DFT results

With r2SCAN meta-GGA, we obtain for Mn1 S3 Tl1 V1 (space group Cmcm, no. 63) a mean Mn spin moment together with the spin it induces in its surroundings of 4.39 Bohr magnetons and a mean V spin moment together with the spin it induces in its surroundings of 1.93 Bohr magnetons. Calculations on Sb2 Ta3 Ti3 (space group R32, no. 155) with r2SCAN meta-GGA yield a 3d-projected local density of states at the Fermi level per eV per titanium atom of 1.57, a 5d-projected local density of states at the Fermi level per eV per tantalum atom of 1.04, a 5s-projected local density of states at the Fermi level per eV per antimony atom of 0.017 and a 5p-projected local density of states at the Fermi level per eV per antimony atom of 0.13. With r2SCAN meta-GGA, we obtain for Au2 La6 Pd1 (space group P2₁/c, no. 14) a total spin moment (SOC included) of 1.25 μB per formula unit. With r2SCAN meta-GGA, we obtain for Cr2 Te4 Ti1 (space group Cm, no. 8) a Ti magnetic moment of 0.92 Bohr magnetons. Calculations on Al1 Bi2 Y5 (space group Pbam, no. 55) with r²SCAN+rVV10 yield a DOS(EF) (with SOC) of 0.53 per eV per atom. With r2SCAN meta-GGA, we obtain for Ba1 Pt2 Y1 Zn2 (space group P-3m1, no. 164) an EFG Vzz (Ba) of -13.2 ×10²¹ V/m², a η of the EFG at Ba of 0.00, a Ba quadrupolar coupling magnitude of 75.2 MHz, a highest nuclear quadrupole resonance frequency of barium of 37.6 MHz, an EFG Vzz (Y) of 0.84 ×10²¹ V/m² and a η of the EFG at Y of 0.00. Calculations on Ba3MnN4 (space group Pbca) with r2SCAN meta-GGA yield a total magnetic moment per atom of 0.12 Bohr magnetons per atom. With r²SCAN+U+rVV10, we obtain for RbCdFeCl5 (space group C2/c) a total magnetic moment per atom of 0.00 Bohr magnetons per atom. Calculations on CeMn(AsO4)2 (space group I-4m2) with r²SCAN+U shifted to the HSE06 gap yield an energy at which direct absorption first reaches 1 per micrometre of 2.77 eV, a calculated absorption edge offset above Eg of 0.03 eV, an energy at which direct absorption first reaches 10 per micrometre of 3.20 eV, a 589 nm absorption coefficient due to k-conserving transitions of 0.00 per μm and an ideal solar cell efficiency for a 0.5 μm thick absorber with direct absorption only of 7.3 %. Calculations on Cl5 Pa1 Tl1 (space group C2/c, no. 15) with r²SCAN+rVV10 shifted to the HSE06 gap yield a refractive index at 589 nm at 24° to the c axis of 1.80, a nb(589 nm) of 1.85 and a n(589 nm) at 48° from the a axis of 1.86. Calculations on Ag1 Co2 F12 (space group P-1, no. 2) with r²SCAN+U+rVV10 yield an E above hull of 49 meV atom⁻¹ and a mass density of 4.16 g cm⁻³. Calculations on As2 K2 O8 Th1 (space group P2₁/c, no. 14) with r2SCAN meta-GGA yield a r2SCAN band gap without spin-orbit coupling of 5.02 eV. Calculations on Be2 Br6 Hg1 Rb2 (space group P-1, no. 2) with r²SCAN+rVV10 yield an electron effective mass at 6° from the b axis of 1.1 m₀, a me* at 27° from [1−11] of 2.6 m₀ and an electron mass 16° off the ab-plane normal of 5.7 m₀. Calculations on Bi2 Ni3 S2 (space group R-3m, no. 166) with r2SCAN meta-GGA yield an ε1 at 633 nm of -0.83 and a dielectric loss factor ε″ at 633 nm wavelength of 22. With r2SCAN meta-GGA, we obtain for Au1 Li3 (space group Fm-3m, no. 225) a volume-normalised absorption cross-section of a small spherical particle in water over 400–700 nm of 39 μm²/μm³ and a volume-normalised absorption cross-section of a small spherical particle in water over 700–1350 nm of 1.8 μm²/μm³. Calculations on Ba2 Cu1 In6 Ni1 (space group R-3m, no. 166) with r2SCAN meta-GGA yield an E_f of -0.35 eV/atom. With r2SCAN meta-GGA, we obtain for Mo1 Ru4 Sc3 (space group P4/mmm, no. 123) a Mo–Ru nearest-neighbor distance of 2.67 Å and a Sc–Ru nearest-neighbor distance of 2.70 Å. Calculations on Dy1 Po2 Tl1 (space group R-3m, no. 166) with r²SCAN+rVV10 yield an electron effective mass of 0.51 m₀. With r²SCAN+rVV10 shifted to the HSE06 gap, we obtain for Ga1 I6 Pa1 (space group C2/m, no. 12) a calculated absorption edge offset above Eg of 0.43 eV, an energy at which direct absorption first reaches 10 per micrometre of 2.40 eV, a 589 nm absorption coefficient due to k-conserving transitions of 0.39 per μm and an ideal solar cell efficiency for a 0.5 μm thick absorber with direct absorption only of 15.9 %. Calculations on Cd1 F12 Sb2 (space group P-1, no. 2) with r²SCAN+rVV10 yield a mean net atomic charge of Cd from Bader analysis of 1.59 e, a mean net atomic charge of Sb from Bader analysis of 3.40 e and a mean net atomic charge of F from Bader analysis of -0.70 e. With r2SCAN meta-GGA, we obtain for S4 V3 (space group P6₃/m, no. 176) a solar absorptivity of the opaque material of 64 %, a daylight transmittance of a 10 nm film of 48 % and an interband ε2 averaged over 800–2500 nm of 9.6. Calculations on As2 Ni4 Tb1 (space group P4₂/mnm, no. 136) with r2SCAN meta-GGA yield an unscreened Drude plasma energy of 2.93 eV, a minimum Drude plasma frequency over polarization directions of 2.55 eV, a lowest bulk plasmon energy of 18.56 eV, a −Re(ε)/Im(ε) at a wavelength of 633 nm of 0.15, a solar absorptivity of the opaque material of 44 % and a daylight transmittance of a 10 nm film of 34 %. With r2SCAN meta-GGA, we obtain for B2 Hf1 Rh5 Y2 (space group P4/mbm, no. 127) a mean net atomic charge of Y from Bader analysis of 1.71 e, a mean net atomic charge of Hf from Bader analysis of 1.61 e, a mean net atomic charge of Rh from Bader analysis of -0.92 e and a mean net atomic charge of B from Bader analysis of -0.21 e. With r²SCAN+rVV10, we obtain for C20H15BrN2OS (space group P-1) a mean net atomic charge of C from Bader analysis of 0.12 e, a mean net atomic charge of H from Bader analysis of 0.10 e, a mean net atomic charge of O from Bader analysis of -1.21 e, a mean net atomic charge of N from Bader analysis of -1.30 e, a mean net atomic charge of S from Bader analysis of 0.03 e and a mean net atomic charge of Br from Bader analysis of -0.07 e. With HSE06 hybrid DFT, we obtain for hexagonal SrNiO₃ a calculated band-gap energy of 3.03 eV. Calculations on ordered NaSe₀.₇₅S₀.₂₅ (space group P3m1, no. 156) with r2SCAN meta-GGA yield an in-plane electron effective mass m*ab of 0.53 m₀ and an electron m* (∥ c) of 0.31 m₀. With r2SCAN meta-GGA, we obtain for Ac1 La3 Ru1 (space group C2/m, no. 12) an E_f of -0.23 eV/atom. Calculations on Ag1 Sr2 Zn1 (space group P2₁/m, no. 11) with r2SCAN meta-GGA yield an elastic stiffness constant C46 of -1.2 GPa. Calculations on Au2 Pd15 Sr2 (space group R-3m, no. 166) with r2SCAN meta-GGA yield a Drude plasma frequency of 2.74 eV, an rms electron group velocity at EF of 2.12 ×10⁵ m/s, a ρλ of 16.5 ×10⁻¹⁶ Ω m², a lowest plasma frequency ωp of 2.38 eV, a Drude plasma energy (maximum over directions) of 2.90 eV and a ρ × λ (best axis) of 15.5 ×10⁻¹⁶ Ω m². With r²SCAN+rVV10, we obtain for C₂₈H₃₂CdN₂O₄P₂S₄ (space group P-1, no. 2) a mean atoms-in-molecules (AIM) basin volume for N of 13.7 Å³, a mean atoms-in-molecules (AIM) basin volume for H of 6.6 Å³, a mean atoms-in-molecules (AIM) basin volume for Cd of 16.1 Å³, a mean atoms-in-molecules (AIM) basin volume for C of 10.5 Å³, a mean atoms-in-molecules (AIM) basin volume for P of 6.9 Å³ and a mean atoms-in-molecules (AIM) basin volume for O of 14.4 Å³. With r²SCAN + SOC, we obtain for F7 Fr3 Th1 (space group Cm, no. 8) a VB spin splitting of 160 meV, a k-linear spin-splitting coefficient of the valence band of 0.33 eV Å, a spin-splitting energy ΔE (CB) of 0.00 meV and a spin-splitting coefficient αCB of 0.07 eV Å. With r2SCAN meta-GGA, we obtain for VRhGa (space group P-62m) a 3d-projected local density of states at the Fermi level per eV per vanadium atom of 0.36, a 4d-projected local density of states at the Fermi level per eV per rhodium atom of 0.13, a 4s-projected local density of states at the Fermi level per eV per gallium atom of 0.004 and a 4p-projected local density of states at the Fermi level per eV per gallium atom of 0.098.